According to RPBE, diffusion of the pair of substitutional Mo and a vacancy on Si sites along the (110) twin boundary in MnP-type NiSi (remark: not checked against measurements; a path might leave an antisite behind) has a migration barrier E<sub>m</sub>, [001] direction of 1.86 eV, a migration barrier E<sub>m</sub>, [1-10] direction of 1.86 eV, a minimum migration barrier over directions, relative to the bulk value of 0.59 eV and a migration barrier in the easiest direction minus the bulk's, plus the segregation energy of -1.13 eV.
At the rev-vdW-DF2//r2SCAN+rVV10 level, the reaction Mg* + Cl* + CH3COOH(g) → Mg(CH3COO)* + HCl(g) at a top Mg atom (originally bonded to 5 Cl) on MgCl<sub>2</sub>(10-14) facet (1.56 nm² surface cell) (remark: not checked against measurements) shows an energy change on ligand uptake of -0.19 eV.
According to r2SCAN, an O vacancy with added OH near the interface of SiO2 on Si(001) (model 2) (0.8 Å into the Si from interface 1) (remark: one site in one model; a lower structure may be missing; not checked against measurements) has an OH binding energy (positive = bound) vs. the free radical, charge state 0 before and after of 3.02 eV, a binding energy of OH (positive for bound) referenced to the free OH radical, E<sub>F</sub> at the valence-band maximum of Si of 4.01 eV, a binding energy (positive if bound) relative to a free OH radical, Fermi level at mid-gap of Si of 3.63 eV and a ΔE<sub>b</sub> (positive if bound) vs. free •OH, E<sub>F</sub> = E<sub>c</sub> of Si of 3.25 eV.
At the RPBE ΔSCF on r2SCAN+rVV10 geometries level, a Cl atom (in Cl3Hf; bonded to Hf) of the adsorbed product of the step HfCl4 → HfCl3* + Cl* on clean Ta(110) (adsorbed at an areal density of 0.81/nm²) (remark: not checked against measurements; the product may have lower forms; a charge-transfer final state, so the main line may lie higher) shows a Cl 2p3/2 binding energy shift relative to Cl bonded to Hf in gas-phase HfCl<sub>4</sub> (work function of the adsorbate-free surface added) of -2.46 eV.
At the PBEsol ΔSCF on r2SCAN+rVV10 geometries level, a surface Hf atom (bonded to 6 O, and to O of the adsorbate; 1.6 Å below the adsorbate-free surface's top heavy atom) beside the adsorbed product of the step O-H* + VOCl3 → O-VOCl2* + HCl on HfO<sub>2</sub>(-111) (monoclinic, hydroxylated, 2.3 terminal OH nm⁻² + 2.3 bridging OH nm⁻²) (adsorbed at an areal density of 0.76/nm²) (remark: its lab check passed, but had no case like this; its calibration, in a metal, may not carry over; the product may have lower forms; less sure for a transition metal in a compound) shows a Hf 4f7/2 core-level binding energy (CLBE, from the surface's pre-adsorption vacuum level, aligned to one measured peak) of 21.08 eV.
According to harmonic transition-state theory on optB88-vdW//rev-vdW-DF2, the elementary step BH<sub>3</sub>* ⟶ BH<sub>2</sub>* + H* on a Ru(0001) surface precovered with hexafluoroacetylacetonate at 1.3 nm⁻² (1.59 nm² cell, hfac: hexafluoroacetylacetonate) (remark: the same calculation in rev-vdW-DF2 missed its lab check on clean surfaces' barriers; any barrier to entering the layer is left out) has a log10 of the probability of reaction per impinging gas molecule at 300 °C, provided the layer does not block it of 0.0.
At the r2SCAN+rVV10 level, the reaction N-H* + AlH3(NEtMe2) → N-AlH2(NEtMe2)* + H2 (first ligand exchange) on β-Si<sub>3</sub>N<sub>4</sub>(0001) (NH<sub>2</sub>: 6.0/nm², NH: 6.0/nm²) (1.50 nm² supercell) shows a top of the slab's occupied states referenced to vacuum after the step once any gaseous product has left of -3.94 eV, a vacuum-referenced LUMO level of the slab after the step and desorption of any gaseous product of -0.40 eV and an outward dipole moment change Δμ per cell after the reaction step, relative to the surface before it, excluding any gas-phase product of 0.26 e Å.
According to r2SCAN, Mg on Si's site next to P on Si's site in 4H-SiC in P63mc (in its lowest form at each charge) (remark: not checked against measurements) has a V<sub>rel</sub> (q = 0) of 4.7 Å³, a dE_f/dε for biaxial strain in the (001) plane, tension positive, q = 0 of -118 meV/%, a dE_f/dε for uniaxial stress ∥ [100] (ε > 0 in tension, q = 0, min. over orientations) of -93 meV/% and a highest slope of formation energy vs. tensile strain among defect orientations, uniaxial stress along [100], charge 0 of -5 meV/%.
According to HSE06, monoclinic (P21/c) Hf0.5Zr0.5O2 with Sc on 6.25% of the cation sites and H on 3.12% of the anion sites (stress-free, one quasi-random Hf15Zr15Sc2O62H2 cell) (remark: not checked against measurements) has a direction-averaged optical permittivity of 4.38.
According to r2SCAN on r2SCAN+rVV10 geometries, a C atom (in C13H17HfO; bonded to H, 2 C and Hf; one of 8 alike) of reacted Hf(MeCp)2Me(OMe) (split into C13H17HfO (on Mo and O) and CH3 (on Mo)) on 0.5 ML O(3-fold hollow)/Mo(110)-(2×1) (adsorbed at an areal density of 0.55/nm²) (remark: other products may be lower) has a Bader charge on C in the ground state of -0.24 e, a Bader charge of C with the core hole (hole charge included) of -1.29 e, a screening electrons gained by the adsorbate with the core hole (Bader count, which overstates charge transfer) of 0.51 and a range (max − min) of C 1s shifts over like atoms in the initial-state approximation of 0.34 eV.
According to RPBE on rescaled rev-vdW-DF2 geometries, atomic O on the Si-terminated hexagonal MoSi2(10-11) surface (1.4 O atoms/nm², most stable site) (remark: the same calculation in rev-vdW-DF2 missed its lab check on pure metals) has an energy change on adsorbing one oxygen atom from gaseous H<sub>2</sub>O, leaving H<sub>2</sub> in the gas phase (negative if energy is released) of -0.76 eV.
According to PBEsol ΔSCF on r2SCAN+rVV10 geometries, a surface Cu atom (bonded to 9 Cu, and to Ga of the adsorbate; level with the adsorbate-free surface's top heavy atom; one of 2 alike) beside reacted GaI3 (split into GaI (on Cu) and 2 × I (on Cu)) on clean Cu(111) (adsorbed at an areal density of 1.14/nm²) (remark: its lab check passed, but had no case like this; other products may be lower) has a Cu 2p3/2 core-level binding energy (CLBE, Fermi-level reference, aligned to one measured peak) of 932.94 eV and a binding energy offset of the copper 2p3/2 photoemission peak from the substrate's own peak of 0.13 eV.
According to harmonic transition-state theory on optB88-vdW//rev-vdW-DF2, the reaction H2O* + Cl* → HCl* + OH* on Al/Cu-terminated η2-CuAl(001) (axes b < c < a) (remark: the same calculation in rev-vdW-DF2 missed its lab check on barriers) has a log₁₀(k_−1/s⁻¹), reverse step, per site with θ = 1 for each reacting adsorbate, T = 300 °C of 12.0.
At the PBEsol ΔSCF on r2SCAN+rVV10 geometries level, a Cl atom (bonded to Ti of the surface; one of 3 alike) of reacted WCl6 (split into Cl3W (on Si and Ti) and 3 × Cl (on Ti)) on clean (001)-oriented C54 TiSi<sub>2</sub> surface (adsorbed at an areal density of 0.64/nm²) (remark: not checked against measurements; the thin slab distorts; the surface is metastable, as it has a lower form; other products may be lower) shows a Cl 2p3/2 binding energy shift relative to Cl bonded to W in gas-phase WCl<sub>6</sub> (work function of the adsorbate-free surface added) of -3.90 eV.
At the LAK on r2SCAN geometries level, a Ga atom (bonded to 4 O at 1.86 to 1.89 Å) (the lower in coupling of 2 such) in amorphous indium gallium oxide with an atomic In:Ga ratio of 1:1 (non-defective cell, melt-quench realization 5) (remark: such values missed their lab check; a learned potential made the glass; the sign means little, as η is near 1) shows a ⁷¹Ga quadrupolar coupling constant C_Q of -12.6 MHz.
At the PBE0-D3(BJ)//ωB97X-D3(BJ) level, the gas-phase abstraction from the niobium complex Nb(N(CH<sub>3</sub>)<sub>2</sub>)5 by H, yielding Nb(CH<sub>3</sub>NCH<sub>2</sub>)(N(CH<sub>3</sub>)<sub>2</sub>)4 and H<sub>2</sub> (remark: the same calculation in ωB97M-V missed its lab check on transition metals' reaction enthalpies) shows an enthalpy of reaction at 298 K of -96.7 kJ/mol.